First-principles data

- tetragonal manganese aluminum silicide MnAlSi (space group I4mm), (110) slab, 4.2 Å film: GGA-PBEsol surface energy 1.9 J/m2
- NaCuZrTe3 (space group Pnma), (100) surface, 22.1 Å film: SCAN+rVV10 (remark: doubtful: it includes the strain energy of another functional's geometry) surface energy 0.3 J/m2